formula & space group & system & functional & remark & result \\
\hline
AlN & - & $\mathrm{Pt_{Al}}$, charge 0, spin 3/2, about C3v symmetry, nucleus: N with 4 Al at 1.88 to 1.90 Å, 4.8 Å from the atom with the most spin, mean of 9 alike & DD-PBE0 on HSE06 geometries & - & ¹⁴N isotropic hyperfine coupling constant 0.74 MHz; ¹⁴N anisotropic hyperfine constant b (A∥ = a + 2b) 0.25 MHz; ¹⁴N NQCC -0.16 MHz; Voronoi atomic spin population ρ 0.012 electrons \\
wurtzite GaN & P63mc & Ca on Ga's site next to Mn on Ga's site, charge 0, spin 3/2, about Cs symmetry, nucleus: N with 1 Mn at 1.77 Å, 2 Ga at 1.97 Å and 1 Ca at 2.29 Å, 1.77 Å from the atom with the most spin & r2SCAN on HSE06 geometries & in a test radical the isotropic part was over 25% off the all-electron value & ¹⁴N isotropic hyperfine coupling constant -2.80 MHz; ¹⁴N anisotropic hyperfine constant b (A∥ = a + 2b) -1.34 MHz \\
h-BN & P6$_3$/mmc & nearest-neighbor $\mathrm{H_{i}}$–$\mathrm{Mg_{B}}$ pair, at the measured lattice, charge +1, spin 1/2, about C1 symmetry, nucleus: N with 2 B at 1.44 Å and 1 Mg at 2.00 Å, with the most spin & PBEsol on HSE06 geometries & - & ¹⁴N isotropic hyperfine coupling constant 20.8 MHz; ¹⁴N anisotropic hyperfine constant b (A∥ = a + 2b) 21.6 MHz; ¹⁴N NQCC 2.30 MHz; Voronoi atomic spin population ρ 0.422 electrons \\